LAK on r²SCAN geometries gives an In atom (neighbours O at 2.08, 2.10, 2.14 and 2.30 Å; H at 1.88 Å; nearest metal In at 3.29 Å; 1.88 Å from the defect) at an O vacancy holding two H (charge +2; as one H on metal and a hydroxyl; the missing O was bonded to 3 In; nearest metals In at 2.2 Å, In at 2.3 Å, In at 2.4 Å, In at 3.2 Å and In at 3.2 Å) in In₂O₃ with an amorphous structure (remark: such values missed their lab check, which had only other elements; a learned potential made the glass) a quadrupole coupling C_Q of ¹¹⁵In of 359 MHz and a field-gradient asymmetry η of 0.27.
LAK on r²SCAN geometries gives an In atom (with a share of the trapped electrons; neighbours O at 2.11, 2.22 and 2.27 Å; nearest metal Zn at 2.72 Å; 1.88 Å from the defect) at an O vacancy holding one H (charge -1; as H on metal; the missing O was bonded to 3 In and 1 Zn; nearest metals Zn at 1.8 Å, In at 1.9 Å, Zn at 2.0 Å, In at 2.8 Å and In at 3.7 Å) in non-crystalline In-Zn oxide of metal composition In:Zn = 1:3 (remark: such values missed their lab check, which had only other elements; a learned potential made the glass; it may ionize in a larger cell; metals trap two of the electrons, and in HSE06 such forms are almost never as stable as charge +1; includes a lasting rearrangement of the glass) a quadrupole coupling C_Q of ¹¹⁵In of -441 MHz and a field-gradient asymmetry η of 0.31.